With LDA, we obtain for Ti3Mo3Ge2Si(10-10) surface [P-62m, No. 189] (6.0 Å slab) an electronic DOS in a window of about ±0.2 eV centered on the Fermi energy of 0.999 states/eV per atom.
Calculations on Ni3Au2CuSn6(10-10) surface [P-3m1, No. 164] (7.0 Å slab) with PBEsol yield an electronic DOS in a window of about ±0.2 eV centered on the Fermi energy of 0.559 states/eV per atom.
Calculations on LaPdSb2(100) surface [P4/nmm, No. 129] (8.9 Å slab) with HSE06 (remark: doubtful: it includes the strain energy of another functional's geometry) yield a surface energy γ of 0.86 J/m^2.
With LDA, we obtain for Co2BiO6(11-20) surface [P-31m, No. 162] (9.7 Å slab) a net magnetic moment μ of 0.25 μB per atom.
With rev-vdW-DF2, we obtain for a Hf-for-vanadium substitution (Hf_V) in VMo7 [R-3m, No. 166] (site fraction 1/4) an electronic DOS in a window of about ±0.4 eV centered on the Fermi energy of 0.555 states/eV per atom.
Calculations on a neutral Si-on-Ge antisite defect (Si_Ge) (site 1 of 2) in GeSi5 [R3, No. 146] (48-atom cell, Si-rich growth conditions) with MACE-MPA-0 (machine-learned potential) yield a defect formation enthalpy ΔH_f of -0.02 eV.
Calculations on a neutral Se-on-Te antisite defect (Se_Te) (site 6 of 7) in SnGe7SeTe7 [P1, No. 1] (32-atom host supercell) with PBEsol0 yield a calculated largest gap near E_F of 0.770 eV and a calculated gap between the highest occupied and lowest unoccupied levels of 0.770 eV.
Calculations on the (100) surface of PdAg2F5 [C2/c] (10.0 Å film) with HISS yield a calculated band gap E_g of 0.00 eV.
Calculations on MnGa [R-3m, No. 166] with PBEsol yield an electronic DOS in a window of about ±0.4 eV centered on the Fermi energy of 0.914 states/eV per atom, a spin polarization ratio near the Fermi energy of 23.13 % and a largest local spin magnetic moment μ_spin of 1.987 Bohr magnetons.
With HSE06, we obtain for a neutral Ni-on-Zr antisite defect (Ni_Zr) in ZrFeNiSi2 [I-4m2, No. 119] (25-atom host supercell) an electronic DOS in a window of about ±0.4 eV centered on the Fermi energy of 0.354 states/eV per atom.
Calculations on HfZrSn(001) surface [Pnma, No. 62] (13.6 Å slab) with PBEsol yield an electronic DOS in a window of about ±0.2 eV centered on the Fermi energy of 0.964 states/eV per atom.
With HSE06, we obtain for Sc2CuGa2(010) surface [C2/m, No. 12] (8.2 Å slab) an electron work function of 3.88 eV.
Calculations on potarite (PdHg) [P4/mmm, No. 123] with HSE06 yield an electronic DOS in a window of about ±0.4 eV centered on the Fermi energy of 0.238 states/eV per atom.
Calculations on CaLa2HfO6 [P21/c] with r2SCAN yield a ΔE_f of -3.69 eV/atom.
Calculations on Pb4SnSSe4 [C2/m, No. 12] with r2SCAN yield a V/N of 28.5 Å3/atom.
With HISS, we obtain for ordered Cd0.5Hg0.5S(100) surface [P-4m2, No. 115] (6.2 Å slab) a calculated lowest direct bandgap of 2.475 eV.
Calculations on SrInClBr2 [P21/m, No. 11] with PBEsol yield a lowest optical-branch frequency at the BZ center (negative for an imaginary mode) of 27.53 cm⁻¹.
With optB88-vdW, we obtain for the (0001) surface of MoIr3 [P63/mmc] (6.6 Å film) an electronic DOS in a window of about ±0.2 eV centered on the Fermi energy of 0.707 states/eV per atom.
With MS1, we obtain for a neutral B interstitial defect (B_i) in Sr4RuFe3O12 [P4/mmm, No. 123] (40-atom supercell, elemental reference states) (remark: doubtful: it includes the strain energy of another functional's geometry) a defect formation enthalpy ΔH_f of 0.32 eV.
Calculations on a sheet of W3Mo2S6Se4 [Cm] (1 layer) with rev-vdW-DF2 (remark: doubtful: it includes the strain energy of another functional's geometry) yield a ΔE_f of -0.77 eV/atom.
With r2SCAN, we obtain for a neutral H interstitial defect (H_i) in ZrNbMoN3 [P-3m1, No. 164] (48-atom host supercell) an electronic DOS in a window of about ±0.4 eV centered on the Fermi energy of 0.368 states/eV per atom.
With HLE16, we obtain for Na2SrThTe4 [P2/m, No. 10] a calculated largest gap near E_F of 1.186 eV and a calculated gap between the highest occupied and lowest unoccupied levels of 1.186 eV.
With PBEsol, we obtain for a C-for-N substitution (C_N) in Mg4VN4 [P-43m, No. 215] (6.25% C doping) a unit-cell parameter a of 4.782 Å, an average distance from the impurity site to the 5 nearest atoms of 2.171 Å and a ΔV/V (per-atom volumes) of 0.332 %.
With BEEF-vdW, we obtain for Sr4In2Ga [R-3m] (remark: doubtful: it includes the strain energy of another functional's geometry) a ΔE_f of -0.32 eV/atom.